Simulation summary

In4Se3S (space group P3m1), neutral S vacancy, 32-atom cell; PBE0@PBE; computed largest eigenvalue gap in the neighborhood of the Fermi level 1.338 eV; computed energy separation between the highest filled and lowest empty states 1.338 eV
tetragonal VTiTaC₃ (110) (space group I4mm, No. 107), 6.5 Å film; DFT (PBE); density of states N(E) averaged over approximately E_F ± 0.2 eV 0.337 states/eV per atom